Calculated properties

Pt₂S₄Se₂Sn in P3m1, under uniaxial strain of +1.5% in the [11̄00] direction; r2SCAN+D3(BJ); E(ε) − E(0): 2.082 meV/atom; uniaxial stress σ (positive in tension): 2.145 GPa